crystal, system, method, remark, XPS chemical shift ΔEb of the Zn 2p level relative to its mean in the defect-free film [eV]
a-InGaZnO4 (cooling rate 270 K/ps), "Zn atom (neighbours O at 1.93, 1.96, 2.17 and 2.38 Å; H at 1.66 Å; nearest metal In at 2.65 Å; 1.66 Å from the defect) at an O vacancy holding one H (charge -1; as H on metal; the missing O was bonded to 1 In, 1 Ga and 1 Zn; nearest metals Zn at 1.6 Å, In at 2.0 Å, Ga at 2.5 Å, Zn at 3.1 Å and Zn at 3.5 Å)", HSE06 ΔSCF on r2SCAN geometries, "not checked against measurements; a learned potential made the glass; it may ionize in a larger cell; metals trap two of the electrons, and in HSE06 such forms are almost never as stable as charge +1; includes a lasting rearrangement of the glass; without the cell's charged background, about 0.2 eV higher per unit of positive charge", 0.20